DFT results

Q: What does r²SCAN+U give for tetragonal LiNiCrF6 [P42nm]?
A: The transport spin polarization for the optimal current direction is 0.0 %, the maximum altermagnetic spin splitting is 0.00 eV, the avg. altermagnetic splitting ΔE_avg is 0.000 eV and the stabilization energy of the best altermagnetic state over the best non-altermagnetic state is -0.6 meV per magnetic atom.

Task: estimate the r2SCAN result for monoclinic LiNiO2 [C2/c].
Answer: transport spin polarization for the optimal current direction 0.0 %, maximum altermagnetic spin splitting 0.00 eV, avg. altermagnetic splitting ΔE_avg 0.000 eV and stabilization energy of the best altermagnetic state over the best non-altermagnetic state -3.3 meV per magnetic atom

Q: What does r²SCAN+U give for BaErFe4O7 [C2]?
A: The transport spin polarization for the optimal current direction is 0.0 %, the maximum altermagnetic spin splitting is 0.00 eV, the avg. altermagnetic splitting ΔE_avg is 0.000 eV and the stabilization energy of the best altermagnetic state over the best non-altermagnetic state is -125.7 meV per magnetic atom.

Task: estimate the r²SCAN+U result for Mn2SnO6 [P42/mnm].
Answer: transport spin polarization for the optimal current direction 0.0 %, maximum altermagnetic spin splitting 0.00 eV, avg. altermagnetic splitting ΔE_avg 0.000 eV and stabilization energy of the best altermagnetic state over the best non-altermagnetic state -8.3 meV per magnetic atom

Q: What does r²SCAN+rVV10 give for tetragonal TlCu2PtO4 [I4/mmm]?
A: The transport spin polarization for the optimal current direction is 14 %, the maximum altermagnetic spin splitting is 0.87 eV, the avg. altermagnetic splitting ΔE_avg is 0.129 eV and the stabilization energy of the best altermagnetic state over the best non-altermagnetic state is 0.2 meV per magnetic atom.

Task: estimate the r2SCAN result for orthorhombic RbRuTeO6 [Imma].
Answer: transport spin polarization for the optimal current direction 0.0 %, maximum altermagnetic spin splitting 0.00 eV, avg. altermagnetic splitting ΔE_avg 0.000 eV and stabilization energy of the best altermagnetic state over the best non-altermagnetic state -4.9 meV per magnetic atom

Task: estimate the r²SCAN+U result for FeVSiO5 [C2/c].
Answer: transport spin polarization for the optimal current direction 0.0 %, maximum altermagnetic spin splitting 0.00 eV, avg. altermagnetic splitting ΔE_avg 0.000 eV and stabilization energy of the best altermagnetic state over the best non-altermagnetic state -0.1 meV per magnetic atom

Task: estimate the r²SCAN+U result for tetragonal Li2CrF6 [P42/mnm].
Answer: transport spin polarization for the optimal current direction 0.0 %, maximum altermagnetic spin splitting 0.00 eV, avg. altermagnetic splitting ΔE_avg 0.000 eV and stabilization energy of the best altermagnetic state over the best non-altermagnetic state -0.7 meV per magnetic atom

Q: What does r²SCAN+U give for monoclinic CrVF4 [P21/c]?
A: The transport spin polarization for the optimal current direction is 0.0 %, the maximum altermagnetic spin splitting is 0.00 eV, the avg. altermagnetic splitting ΔE_avg is 0.000 eV and the stabilization energy of the best altermagnetic state over the best non-altermagnetic state is -4.6 meV per magnetic atom.

Task: estimate the r2SCAN result for tetragonal TlBa2PrCu2O7 [P4/mmm].
Answer: transport spin polarization for the optimal current direction 0.0 %, maximum altermagnetic spin splitting 0.00 eV and avg. altermagnetic splitting ΔE_avg 0.000 eV

Task: estimate the r²SCAN+U+rVV10 result for trigonal FeZrCl6 [P-31c].
Answer: transport spin polarization for the optimal current direction 0.0 %, maximum altermagnetic spin splitting 0.00 eV and avg. altermagnetic splitting ΔE_avg 0.000 eV

Q: What does r2SCAN give for orthorhombic RbMn2AsPo [Cmcm]?
A: The transport spin polarization for the optimal current direction is 0.0 %, the maximum altermagnetic spin splitting is 0.00 eV, the avg. altermagnetic splitting ΔE_avg is 0.000 eV and the stabilization energy of the best altermagnetic state over the best non-altermagnetic state is -75.2 meV per magnetic atom.

Q: What does r2SCAN give for tetragonal VF2 [P42/mnm]?
A: The transport spin polarization for the optimal current direction is 0.0 %, the maximum altermagnetic spin splitting is 0.00 eV, the avg. altermagnetic splitting ΔE_avg is 0.000 eV and the stabilization energy of the best altermagnetic state over the best non-altermagnetic state is -5.7 meV per magnetic atom.

Task: estimate the r2SCAN result for monoclinic SrOsOF4 [C2/c].
Answer: transport spin polarization for the optimal current direction 0.0 %, maximum altermagnetic spin splitting 0.00 eV, avg. altermagnetic splitting ΔE_avg 0.000 eV and stabilization energy of the best altermagnetic state over the best non-altermagnetic state -0.3 meV per magnetic atom

Q: What does r²SCAN+U give for monoclinic Fe2GeO5 [C2/c]?
A: The transport spin polarization for the optimal current direction is 0.0 %, the maximum altermagnetic spin splitting is 0.00 eV, the avg. altermagnetic splitting ΔE_avg is 0.000 eV and the stabilization energy of the best altermagnetic state over the best non-altermagnetic state is -21.0 meV per magnetic atom.

Q: What does r2SCAN give for tetragonal TlCuMnS2 [I-4m2]?
A: The transport spin polarization for the optimal current direction is 0.0 %, the maximum altermagnetic spin splitting is 0.00 eV and the avg. altermagnetic splitting ΔE_avg is 0.000 eV.